{"compound": "Sc6GeAs5", "space_group": "C2/m", "method": "r2SCAN", "unscreened Drude plasma frequency ħω_p [eV]": 3.11, "lowest bare plasma energy over all polarisations [eV]": 3.05, "lowest bulk plasmon energy [eV]": 17.19, "fraction of incident sunlight absorbed by an opaque specimen [%]": 57, "visible light transmittance of a 10 nm film [%]": 36, "hyperbolic window width [eV]": 0.00}
{"compound": "CeOAt", "space_group": "P4/nmm", "method": "r²SCAN+rVV10 shifted to the HSE06 gap", "long-wavelength refractive index": 2.06, "electronic contribution to the dielectric constant": 4.23, "refractive index n (λ = 589 nm)": 2.10, "Δn (long-wavelength limit)": 0.088, "optical anisotropy Δn (589 nm)": 0.096, "Abbe number": 36}
{"compound": "sodium calcium cobalt oxide Na2CaCoO4", "space_group": "I-4", "method": "r²SCAN+U", "electron DOS mass mde [m₀]": 22, "CB effective density of states at room temperature [per cm³]": 2.6e+21, "spacing of the two lowest conduction bands in the spin channel of the CBM [eV]": 0.00, "effective mass of holes [m₀]": 18, "valence band DOS mass [m₀]": 14, "Nv at room temperature [per cm³]": 1.3e+21}
{"compound": "dipotassium hexabromoosmate", "space_group": "C2/m", "method": "r²SCAN+rVV10", "max. atomic-sphere spin moment ms [μB]": 1.24}
{"compound": "radium manganese americium oxide Ra4Mn3AmO12", "space_group": "R-3m", "method": "HSE06", "theoretical VBM–CBM gap [eV]": 2.80}
{"compound": "NaYO2", "space_group": "R-3m", "method": "r2SCAN", "hole effective mass in the ab plane [m₀]": 3.0, "hole eff. mass (c direction) [m₀]": 3.6}
{"compound": "Rb3AgGe4", "space_group": "Pmmn", "method": "r2SCAN", "electron effective mass [m₀]": 0.58}
{"compound": "europium thulium copper sulfide EuTmCuS3", "space_group": "Cmcm", "method": "r²SCAN shifted to the HSE06 gap", "refractive index n along [100] at λ = 589 nm": 2.46, "refractive index n along [010] at λ = 589 nm": 2.49, "index of refraction for c-polarized light (589 nm)": 2.52}
{"compound": "UCsTeO6", "space_group": "Imma", "method": "r2SCAN", "magnitude of the U spin magnetic moment with spin-orbit coupling [μB]": 0.82}
{"compound": "calcium bismuth oxide CaBi2O4", "space_group": "Imma", "method": "r2SCAN", "C11 [GPa]": 154, "C12 [GPa]": 97.5, "C13 [GPa]": 87.0, "C22 [GPa]": 129, "C23 [GPa]": 97.7, "C33 [GPa]": 149}
{"compound": "Te3SeO8", "space_group": "P-1", "method": "r²SCAN+rVV10", "hole effective mass at 37° from the a* axis [m₀]": 1.9, "hole effective mass at 23° from the normal to the ac plane [m₀]": 2.6, "hole mass 43° off the c-axis [m₀]": 5.0}
{"compound": "intermetallic Pd2PtIn", "space_group": "Pmmn", "method": "r2SCAN", "lightness (L*)": 81, "CIELAB a*": 0.00, "CIELAB yellow-blue coordinate b*": 5, "CIELAB chroma C*": 5}